Calculated properties

With r2SCAN, we obtain for the nitrogen–fluorine complex (N_O–F_i) in quartz (silicon(IV) oxide) [P3221, No. 154] (charge state 0) a q_Bader(Si) for one atom 2.0 Å from the defect center of 3.21 e, a q_Bader(Si) for one atom 2.1 Å from the defect center of 3.20 e, a q_Bader(O) for one atom 2.6 Å from the defect center of -1.61 e, an average net Bader charge of 2 oxygen atoms at a distance of 2.7 Å from the defect centre of -1.62 e, an average net Bader charge of 4 oxygen atoms at a distance of 3.1 Å from the defect centre of -1.61 e and an average net Bader charge of 3 oxygen atoms at a distance of 3.2 Å from the defect centre of -1.61 e.
With r2SCAN, we obtain for antisite silicon on the nitrogen sublattice (Si_N) in beta-trisilicon tetranitride (charge -1, on the N site with 3 Si at 1.73 to 1.74 Å, atom: Si with 3 Si at 2.12 to 2.17 Å, part of the defect) a ground-state q_Bader(Si) of 0.96 e and a change in Si Bader charge relative to the perfect crystal of -2.12 e.
Calculations on F on O's site in Si2N2O [Cmc21] (charge +1, atom: Si with 3 N at 1.68 to 1.69 Å and 1 F at 1.79 Å, 1.8 Å from the defect) with r2SCAN yield a ground-state q_Bader(Si) of 3.10 e and a change in Si Bader charge relative to the perfect crystal of -0.03 e.
With r²SCAN on r²SCAN+rVV10 geometries, we obtain for a surface Si atom (bonded to 3 Si, and to O of the adsorbate; 0.4 Å below the adsorbate-free surface's top heavy atom) beside intact adsorbed acetylacetone (enol) on p(2×2) asymmetric-dimer reconstruction of clean Si(100) (coverage 0.85 × 10¹⁴ cm⁻²) (remark: at best metastable, as a reacted form is lower) a ground-state partial charge on Si from Bader analysis of 0.78 e and an atoms-in-molecules (AIM) charge on Si with the core vacancy present and its charge counted of -0.34 e.
Calculations on sulfur incorporated on the carbon sublattice (S_C) in 4H-carborundum (4H, q = +2, C site (4 × Si at 1.88–1.90 Å)) with r2SCAN yield an average net Bader charge of 4 silicon atoms at a distance of 2.2 Å from the defect centre of 2.72 e and an average net Bader charge of 11 carbon atoms at a distance of 3.1 Å from the defect centre of -2.72 e.